Calculated properties

B in an interstitial position (B_{i}) in RhSi in Pnma (in 1 bar B2H6 + 1 bar H2, provided no compound precipitates) was studied in RPBE on rescaled r2SCAN geometries (remark: not checked against measurements), where its log10 of the equilibrium concentration of dissolved B in atoms per host atom at 100 °C equals -12.4 and its log10 of the equilibrium concentration of dissolved B in atoms per host atom at 400 °C equals -4.6.
Within PBEsol on rescaled r2SCAN geometries, B in an interstitial position (B_{i}) in Ru in P63/mmc (in 1 bar B2H6 + 1 bar H2, provided no compound precipitates) (remark: the same calculation in r2SCAN missed its lab check on heats of solution) is found to have a log10 of the equilibrium concentration of dissolved B in atoms per host atom at 100 °C of -7.2.
Within PBEsol on rescaled r2SCAN geometries, B in an interstitial position (B_{i}) in Al2Cu in I4/mcm (in 1 bar B2H6 + 1 bar H2, provided no compound precipitates) (remark: not checked against measurements; beyond the dilute limit, so only a formal value) is found to have a log10 of the equilibrium concentration of dissolved B in atoms per host atom at 800 °C of 0.8.
B in an interstitial position (B_{i}) in AlTi2C in P63/mmc (in 1 bar B2H6 + 1 bar H2, provided no compound precipitates) was studied in r²SCAN (remark: not checked against measurements; beyond the dilute limit, so only a formal value), where its log10 of the equilibrium concentration of dissolved B in atoms per host atom at 100 °C equals 3.2, its log10 of the equilibrium concentration of dissolved B in atoms per host atom at 400 °C equals 4.1 and its log10 of the equilibrium concentration of dissolved B in atoms per host atom at 800 °C equals 4.7.